{"compound": "rearranged form of fluorinated α-Al2O3(1-102), with terminal F and bridging F, after adsorbing 1.6 HF per nm²", "system": "removal of one surface atom as AlF3(g), 1.22 nm² surface cell", "method": "rev-vdW-DF2//r2SCAN+rVV10", "remark": "not checked against measurements; a rebuilt layer, which a real surface needn't reach; an upper bound", "removal energy (at the easiest site found, with any ligands taken from the surface) [eV]": 2.73}
{"compound": "bare monoclinic HfO2(-111)", "system": "Cl atom (in Cl5W; bonded to W; Cl-W 2.26 Å; one of 2 alike) of reacted WCl6 (split into Cl5W (on Hf and O) and Cl (on Hf)), coverage 0.76 per nm²", "method": "r2SCAN+rVV10", "remark": "other products may be lower", "height above the adsorbate-free surface's top heavy atom [Å]": 3.4}
{"compound": "monoclinic ZrO2", "system": "(V_O + Sr_Zr) complex, charge -1, spin 1/2, on the O site with 3 Zr at a mean 2.09 Å, about C1 symmetry, nucleus: Zr with 7 O at 2.04 to 2.29 Å, 3.53 Å from the atom with the most spin", "method": "PBEsol on HSE06 geometries", "remark": "hardly checked against measurements for such a metal; the orbital term is left out, and may be large; the isotropic part lacks core polarization", "axial ⁹¹Zr hyperfine coupling b (A∥ = a + 2b) [MHz]": -0.76}
{"compound": "amorphous In-Zn-O with In:Zn = 5:1", "system": "Zn atom (bonded to 5 O; 3.25 Å from the defect) at an O vacancy (charge +2; the missing O was bonded to 4 In; nearest metals In at 1.8 Å, In at 2.4 Å, In at 2.9 Å, In at 3.0 Å and Zn at 3.2 Å)", "method": "r²SCAN", "remark": "not checked against measurements; a learned potential made the glass; without the cell's charged background, about 0.2 eV higher per unit of positive charge; with the core hole its sign may differ", "initial-state Zn 1s binding-energy shift (relative to its element's mean in the defect-free film) [eV]": -0.39, "initial-state Zn 1s binding-energy shift (relative to the same atom without the defect) [eV]": 0.19}
{"compound": "SiH2Cl2 on the bare Ge(111) (2×2) adatom–rest-atom surface", "system": "molecularly adsorbed at 0.60 per nm²", "method": "r2SCAN+rVV10", "remark": "at best metastable, as a reacted form is lower in r2SCAN+rVV10", "deformation energy of the surface [eV]": 0.00, "deformation energy of the adsorbate [eV]": 0.00, "interaction energy of the deformed adsorbate and surface [eV]": -0.40, "nonlocal dispersion term of the adsorption energy [eV]": -0.26, "zero-point energy change on adsorption [eV]": 0.01, "highest harmonic wavenumber of the adsorbate [cm-1]": 2271}
{"compound": "ZrSiO4", "space_group": "I41/amd, No. 141", "system": "(P_Si + P_Si) complex, charge 0, atom: P with 4 O at 1.53 to 1.55 Å, part of the defect", "method": "HSE06 ΔSCF on r2SCAN geometries", "remark": "such values missed their lab check, which had only other elements", "core-level P 2p binding-energy shift (relative to P on Si's site at charge +1) [eV]": -0.28}
{"compound": "amorphous In-Zn-O with In:Zn = 1:3", "system": "O atom (of those within 4 Å) whose 1s level changes most at an O vacancy (charge 0)", "method": "LAK with a full core hole on r2SCAN geometries", "remark": "such values missed their lab check; a learned potential made the glass; most sites may ionize in a larger cell; some sites aren't minima in HSE06; some sites include a lasting rearrangement of the glass", "centroid of the O K-edge absorption (over 528 to 548 eV, with 1 eV broadening, calibrated to ZnO's measured peak, mean over the 3 sites where it's bonded to 2 In and 2 Zn) [eV]": 538.61, "centroid of the O K-edge absorption (over 528 to 548 eV, with 1 eV broadening, calibrated to ZnO's measured peak, mean over the 4 sites where it's bonded to 3 In and 1 Zn) [eV]": 538.18, "centroid of the O K-edge absorption (over 528 to 548 eV, with 1 eV broadening, calibrated to ZnO's measured peak, mean over the 11 sites where it's bonded to 1 In and 3 Zn) [eV]": 538.44, "centroid of the O K-edge absorption (over 528 to 548 eV, with 1 eV broadening, calibrated to ZnO's measured peak, mean over the 7 sites where it's bonded to 4 Zn) [eV]": 538.49, "shift of the onset of the O K-edge absorption (relative to the same atom without the defect, mean over 27 sites) [eV]": -0.24, "shift of the onset of the O K-edge absorption (relative to the same atom without the defect, lowest of 27 sites) [eV]": -0.94}
{"compound": "3C-SiC", "space_group": "F-43m, No. 216", "system": "W_Si defect, 3C polytype, charge +1, spin 1/2, about D2d symmetry, nucleus: C with 4 Si at 1.87 to 1.89 Å, 4.77 Å from the atom with the most spin, mean of 8 alike", "method": "r2SCAN on HSE06 geometries", "remark": "in a test radical the isotropic part was over 25% off the all-electron value", "isotropic ¹³C hyperfine coupling a [MHz]": 4.31, "axial ¹³C hyperfine coupling b (A∥ = a + 2b) [MHz]": 0.43}